DFT results

| Crystal | Symmetry | System | Theory | Remark | Result | experimental value |
|---|---|---|---|---|---|---|
| CsGe26Te27 | Fm-3m | no spin | HSEsol | - | mass per unit volume 6.36 g/cc | - |
| Cr2Rh3 | Cmcm | - | r2SCAN+rVV10 | - | enthalpy of formation -0.11 eV/atom | - |
| SrLaIn | P63/mmc | (10-12) surface | DFT-r2SCAN | - | surface energy γ 0.72 J m-2 | - |
| cubic In2Ge2O7 | - | - | DFT-HSE06 | or more | HSE06 minimum direct CB1–CB2 splitting near the CBM 3 eV | - |
| Sr2Ag5In3 | Ibam | - | DFT-r2SCAN | - | bulk modulus B0 52 GPa | - |
| SrHfO3 | Pnma | interstitial Be | DFT-r2SCAN | - | ΔV on adding one Be atom 11.1 Å³; total magnetic moment of the cell with one extra Be atom relative to the pristine cell 0.00 Bohr magnetons | - |
| Ca2Ir2O7 | Fd-3m | - | DFT-r2SCAN | - | mass per unit volume 7.24 g/cc; formation energy with respect to competing phases -13 meV per atom; E_coh 5.28 eV/atom; D(EF) 0.44 per eV per atom | - |
| HgGaSbTe | Pmn21 | - | r2SCAN+rVV10 | - | enthalpy of formation -0.19 eV/atom | - |
| CdCN2 | R-3m | - | DFT-HSE06 | - | calculated energy gap 3.65 eV | - |
| LaLuO3 (100) | Pnma | - | DFT-r2SCAN | - | CBM depth below vacuum (semi-local functional) 0.92 eV; IE (semilocal DFT) 5.57 eV | - |
| tetragonal CaWO4 | - | - | the study of doping limits (r2SCAN, against HSE06's band edges) | - | n-type doping limit below the conduction band minimum 0.49 eV; p-type pinning energy relative to the VBM 1.40 eV | - |
| CuPt-ordered GaAlAs2 (11-20) | R3m | - | DFT-r2SCAN | on (11−20), next to Al and As | r2SCAN H2* dissociation barrier 0.81 eV; r2SCAN H2(g) dissociative chemisorption barrier 0.751 eV; H2 dissociated-state energy with the fragments next to each other (r2SCAN meta-GGA) -0.24 eV | - |
| RbPt10Ge4 | P4/mmm | no spin | DFT-r2SCAN | - | enthalpy of formation -0.17 eV/atom | - |
| Ag2Ga2TeSe3 | C2 | - | an optimally tuned hybrid with spin-orbit coupling | - | calculated energy gap 1.52 eV | - |
| Tl7S5 | C2/m | - | DFT-r2SCAN | - | net spin moment 0.00 μB per atom | - |
| RhAu4 (121) | I4/m | - | r2SCAN+rVV10 | - | vacuum work function 5.33 eV | - |
| LiTlHPO3 | C2 | - | r2SCAN+rVV10 | - | mass per unit volume 5.12 g/cc; formation energy with respect to competing phases 1 meV per atom; E_coh 4.44 eV/atom | density 4.91 g/cm³ (monoclinic, single crystal) |
| Zn2ScSbO6 | R3 | - | the study of doping limits (r2SCAN, against HSE06's band edges) | - | n-type doping limit below the conduction band minimum 1.11 eV; p-type pinning energy relative to the VBM 2.04 eV; doping limit (lesser of n-type and p-type) 1.11 eV | - |
| AgCd2InSe4 | I-42m | start: r²SCAN, carriers: both | G0W0@r2SCAN, with spin-orbit coupling where it matters, at 300 K | - | electron DOS effective mass (G0W0) 0.10 m0; G0W0 hole density-of-states effective mass 0.68 m0 | - |
| CuMg3O4 | I4/mmm | - | DFT-r2SCAN | - | cell volume per atom 9.2 Å^3/atom | - |
| Sb2Se2S | R-3m | - | r2SCAN+D4 | - | area-normalized exfoliation energy 16.3 meV/Å² | - |
| NaErS2 | I4_1/amd | - | r2SCAN+rVV10 | - | modulus of rigidity (G) 43 GPa; Young modulus 104 GPa | - |
| Ge2Te3 | P-31m | - | r2SCANh | - | mass per unit volume 5.72 g/cc; formation energy with respect to competing phases 39 meV per atom | - |
| wurtzite ZnTe | P63mc | (10-10) surface | DFT-r2SCAN | - | surface energy γ 0.28 J m-2 | ZnTe (F-43m): surface energy 0.56 J/m² ((110) face, fracture energy, fracture experiments) |